First-principles data

formula	space group	case	method	remark	result
Sr₃Mg₃In₈	Immm	-	PET-OMat-S (machine-learned potential)	-	G_H 19.33 GPa; Hill Young's modulus E_H 48.89 GPa; Voigt-Reuss-Hill Poisson ratio ν_VRH 0.265
Hf₃Ta₃NbC₇	P1	V_Ta⁰ (site 3 of 3), 28-atom cell	HSE	-	D(E) averaged from about 0.4 eV below to about 0.4 eV above E_F 0.165 states/eV per atom
RhSn₂	Fm-3m	-	GGA-PBEsol	-	elastic modulus C44 31.96 GPa; Voigt-Reuss-Hill Poisson ratio ν_VRH 0.365; longitudinal sound velocity v_l (polycrystalline) 4.229 km/s; v_t (polycrystal) 1.949 km/s; θ_D^el 236.9 K
Ta₂Ru₅As(100) surface	Pbam	10.8 Å film	r²SCAN	-	work function φ 4.22 eV
V3Co	Pm-3n	W substituting for V, 1 in 24	r²SCAN	-	substitutional energy 0.50 eV
ZrNiSi	Pnma	neutral Si vacancy, 24-atom cell, from the pure elements	SevenNet-0 (machine-learned potential)	-	formation energy 2.74 eV
thortveitite-type Ca2As2O7	C2/m	Sn substituting for As, 1 in 6	WC	doubtful: it includes the strain energy of another functional's geometry	substitutional energy 1.51 eV
Li2MgZrS4	P2/m	-	r²SCAN	-	m_e* 0.51 mₑ